Ni₂SeO [No. 69] was studied in GGA-PBEsol, where its ΔEf equals -0.27 eV atom⁻¹.

Within GGA-PBEsol, HfZr₂TiO₈ [No. 111] is found to have a softest optical mode frequency at q = 0 (negative if unstable) of 118.5 1/cm, an average ε∞ of 5.751, a mean long-wavelength refractive index of 2.398 and a double refraction (ne − no) of -0.006.

TcAgF6 [R-3] was studied in GGA-PBEsol, where its DOS within ~0.2 eV of EF equals 1.739 states/eV per atom, its shear modulus (VRH average) equals 6.97 GPa, its Hill-averaged Young's modulus equals 17.77 GPa, its elastic constant C11 equals 20.04 GPa, its elastic constant C12 equals 4.99 GPa and its elastic constant C13 equals 11.84 GPa.

Within r²SCAN, InBSb₂ [No. 115] (under uniaxial strain of -1.6% in the [001] direction) is found to have a calculated bandgap of 0.00 eV.

InGa2B2P5 [R3m] was studied in M06-SX, where its calculated bandgap equals 0.84 eV.

PbZn4Te3Se2 [C2/m] was studied in PET-MAD-S 1.6 (machine-learned potential), where its cell volume per atom equals 23.7 Å³ per atom.

SrPtTeO₆ [No. 149] was studied in vdW-DF3-opt1, where its reciprocal of the direction-averaged inverse hole effective mass equals 2.428 mₑ.

silver aluminium sulfide [No. 156] was studied in LDA (remark: doubtful: it includes the strain energy of another functional's geometry), where its ΔEf equals -0.80 eV atom⁻¹.

MgZrCo₄ [No. 216] was studied in PBEsol+DMFT, where its largest lasting magnetic moment of any d shell in the paramagnetic regime equals 0.404 μ_B, its maximum instantaneous local moment of a d shell equals 1.486 μ_B and its quasiparticle mass renormalization equals 1.702.

Al₃InS₂Se₄ [No. 1] was studied in GGA-PBEsol, where its longitudinal wave velocity of the polycrystalline aggregate equals 3.786 km/s, its transverse sound velocity vt of the polycrystalline aggregate equals 2.221 km/s and its θD from the mean sound velocity equals 251.9 K.

AuGaSe₂ [No. 84] ((110) in-plane biaxial strain of -1%) was studied in r²SCAN, where its ΔE vs. the undeformed cell equals 0.661 meV/atom and its average in-plane stress (σxx + σyy)/2 (tensile > 0) equals -0.349 GPa.

Cr3Si-type Ta₃Pt was studied in r²SCAN, where its DOS within ~0.2 eV of EF equals 1.173 states/eV per atom, its shear modulus (VRH average) equals 109.2 GPa, its Hill-averaged Young's modulus equals 284.5 GPa, its elastic constant C11 equals 464.9 GPa, its elastic constant C12 equals 129.0 GPa and its elastic constant C44 equals 81.23 GPa.